6H-perovskite Ru2Ba3LiO9, neutral point defect O_i, 30-atom cell, from the pure elements; MACE-MPA-0 (machine-learned potential) (remark: not the ground state); formation energy: 0.76 eV
Mo2Se3Te (P3m1), neutral Mo-on-Se antisite (site 1 of 3), 24-atom cell, from the pure elements; DFT (LDA) (remark: doubtful: it includes the strain energy of another functional's geometry); formation energy: 5.36 eV
GeSi3 (P3m1), neutral Ge-on-Si antisite (next to 1 Ge and 3 Si), under -1.5% of biaxial strain in the (0001) plane, 36-atom cell, Si-rich; DFT-r2SCAN (remark: doubtful: it includes the strain energy of another functional's geometry); formation energy: -0.10 eV
CaHg (Cmmm), neutral Hg vacancy, under +1% of biaxial strain in the (110) plane, 32-atom cell, Hg-rich; DFT-r2SCAN (remark: doubtful); formation energy: 1.33 eV
SnGeSi2O8 (Cmmm, #65), neutral point defect V_Si, 24-atom cell, from the pure elements; DFT-r2SCAN; formation energy: 14.40 eV
Ga2In2SbAs3 (R3m, #160), neutral point defect Ga_As (next to 3 Ga and 1 In), 32-atom cell, from the pure elements; DFT-r2SCAN; formation energy: 1.53 eV
fluorite-type LaH2 (Fm-3m, #225), neutral point defect V_H, 48-atom cell, H-rich; r²SCAN+D3(BJ) (remark: doubtful: it includes the strain energy of another functional's geometry); formation energy: 1.62 eV
RuRhAl2 (Pm), neutral Rh vacancy (site 1 of 3), 24-atom cell, from the pure elements; DFT-PBEsol (remark: doubtful: it includes the strain energy of another functional's geometry); formation energy: 2.78 eV
Ta4C3 (R3m, #160), neutral point defect V_C (site 1 of 3), 28-atom cell, C-rich; DFT-r2SCAN; formation energy: 2.21 eV
Al4P3Sb (Cm), neutral Al vacancy (site 4 of 4), 32-atom cell, from the pure elements; LAK (remark: doubtful: it includes the strain energy of another functional's geometry); formation energy: 4.91 eV
SrCaIr3O8 (R3m), neutral Ca-on-Ir antisite, 26-atom cell, from the pure elements; DFT-r2SCAN; formation energy: -4.28 eV
Cd2SSe (R3m), neutral Se-on-S antisite, 28-atom cell, from the pure elements; DFT-PBE (remark: doubtful: it includes the strain energy of another functional's geometry); formation energy: 0.25 eV
PtTe (R-3m, #166), neutral point defect N_i, 28-atom cell, Te-rich; vdW-DF-cx (remark: doubtful: it includes the strain energy of another functional's geometry); formation energy: 2.78 eV
Al3InP4 (P3m1, #156), neutral point defect P_i, 32-atom cell, from the pure elements; PET-OMat-S+D3(BJ) (machine-learned potential); formation energy: 2.83 eV
chalcopyrite CuGaSe2 (I-42d), neutral Ga vacancy, 32-atom cell, from the pure elements; DFT-PBEsol; formation energy: 2.35 eV
Zn2Hg3CdTe6 (P1, #1), neutral point defect Hg_Zn (site 2 of 2), 24-atom cell, from the pure elements; PBEsol+D3 (remark: doubtful: it includes the strain energy of another functional's geometry); formation energy: 0.19 eV
SnGeO2 (P4/nmm, #129), neutral point defect Li_i, 32-atom cell, from the pure elements; rVV10 (remark: doubtful); formation energy: 0.55 eV
cubic ZrN, neutral point defect N_i, 32-atom cell, N-rich; DFT (LDA) (remark: doubtful: it includes the strain energy of another functional's geometry); formation energy: 2.11 eV
Mo4ZrHf (F-43m, #216), neutral point defect V_Zr, 24-atom cell, from the pure elements; DFT-PBE; formation energy: 5.43 eV
HfSiC2 (R3m, #160), neutral point defect F_i, 28-atom cell, from the pure elements; DFT-r2SCAN; formation energy: -1.37 eV
Na2H (P-3m1, #164), neutral point defect H_i, 27-atom cell, H-rich; rSCAN (remark: doubtful: it includes the strain energy of another functional's geometry); formation energy: -0.14 eV
A-type Y2O3, neutral point defect H_i, 30-atom cell, O-rich; DFT-PBEsol; formation energy: 2.49 eV
Ru2Cl3Br3 (Pm, #6), neutral point defect V_Cl (site 4 of 6), 32-atom cell, from the pure elements; DFT-PBE (remark: doubtful: it includes the strain energy of another functional's geometry); formation energy: 2.27 eV
Zr4CN3 (P4/mmm), neutral N vacancy (site 2 of 2), under +2.4% of biaxial strain in the (001) plane, 32-atom cell, from the pure elements; DFT-PBEsol (remark: doubtful); formation energy: 3.54 eV
MnP (Pnma, #62), neutral point defect P_Mn, 32-atom cell, P-rich; PET-OMat-S (machine-learned potential); formation energy: 1.75 eV
Ga4In2P3Sb3 (Pmm2, #25), neutral point defect Ga_Sb (site 2 of 2), 24-atom cell, from the pure elements; DFT-PBEsol; formation energy: 0.76 eV
Ga4AlP3As2 (Cm), neutral P-on-As antisite, 30-atom cell, from the pure elements; DFT-PBE; formation energy: -0.16 eV
SiGe3 (P-6m2, #187), neutral point defect V_Ge (site 2 of 3), 32-atom cell, Si-rich; optB88-vdW (remark: doubtful: it includes the strain energy of another functional's geometry); formation energy: 1.55 eV
TiAg2BaS4 (I222, #23), neutral point defect Ti_Ag, 32-atom cell, from the pure elements; r²SCAN+D3(BJ) (remark: doubtful: it includes the strain energy of another functional's geometry); formation energy: -0.71 eV
BiCuSeO (P4/nmm), neutral O vacancy, 32-atom cell, from the pure elements; DFT (LDA); formation energy: 3.86 eV
ZnLi6Cl8 (Fm-3m, #225), neutral point defect F_i, 30-atom cell, from the pure elements; PBEsol+D3 (remark: doubtful: it includes the strain energy of another functional's geometry); formation energy: -0.38 eV
CrOCl, neutral point defect V_Cl in a sheet, 24-atom cell, from the pure elements; DFT (LDA); formation energy: 3.11 eV